First-principles data

MgCuSrF6 (P-31c, No. 163); HSE06 hybrid DFT; sizes of the largest moments within atomic spheres (Cu) 0.83 μB